## decomposition CH2CHCH2* → CH2CCH2* + H* over Ni-terminated δ-Ni2Si(100), indexed with b < a < c
rev-vdW-DF2 results
remark: not checked against measurements
reaction energy relative to isolated adsorbed species, without coadsorbate interactions: 0.74 eV

## InGaZnO4 in No. 10, W_In center, with its cations ordered, on the In site with 6 O neighbours at a mean 2.19 Å, net spin 1 μB at charge +2 and 2 μB at charge +1
HISS results
remark: such values missed their lab check
PL FWHM (0 K, hole capture, initial charge +1): 0.51 eV